Compound & Symmetry & Method & EPC constant λ calculated with r2SCAN \\
\hline
HfZr$_{4}$N$_{5}$ & No. 87 & linear response in r²SCAN & 0.84 \\